Computed values

Cd-Al compound Cd2Al5 in I4/mmm, Li_Cd, substitution level 1/10 | PET-OMat-S (machine-learned potential) | substitution energy -0.9 eV
Ge3 N8 Si3 in Cc, C_N (site 4 of 8), substitution level 1/16 | PBEsol+D3 (remark: doubtful) | net spin moment of the cell 0.500 μB | largest spin moment on one atom 0.272 μB
α-CsCl, neutral Cl_i, simulation box of 32 atoms | DFT-r2SCAN | theoretical widest gap near the Fermi level 3.597 eV | theoretical gap between filled and empty levels 1.059 eV; vs measured: undoped CsCl (CsCl type, Pm-3m): band gap = 8.3 eV (mostly low-temperature values)
AgAl3 in Cmmm | SCAN | density of states within about 0.4 eV of the Fermi level 0.345 states/eV per atom
Mg-Zn compound Mg2Zn, slab cut parallel to the (001) plane, ~10 Å thick ({0001} of the parent hexagonal lattice) | DFT-PBEsol | density of states within about 0.2 eV of the Fermi level 0.345 states/eV per atom
L12 Pd3Au in Pm-3m | PET-OMAD-S (machine-learned potential) | volume 15 Å³/atom
K2 Na1 Nb2 O9 Ta1 in Pm | DFT-r2SCAN | density 5.318 g/cm³ | mean distance to the nearest neighbour 2.066 Å | lattice constant a 5.688 Å | lattice constant b 3.960 Å | lattice constant c 8.943 Å | β of the conventional cell 108.5 °
Hf4CN2 in I-4m2, Zr substituting for Hf (4-fold site), 1 in 20 | DFT-PBE | substitution energy -0.2 eV
hafnium zirconium nitride (Hf5ZrN6) in P2/m | DFT-PBE | density of states within about 0.4 eV of the Fermi level 0.300 states/eV per atom
IrPtSi2 in P21/m, (010) surface, 3.5 Å film | DFT-PBEsol | surface energy 1.7 J/m2
Si1 Sn1 in P63mc, (11-20)-oriented surface, slab thickness 8.5 Å, H-passivated | DFT-r2SCAN | ionization energy 4.9 eV
Ge3 N4 in I-43d | TASK | theoretical widest gap near the Fermi level 2.878 eV | theoretical gap between filled and empty levels 2.878 eV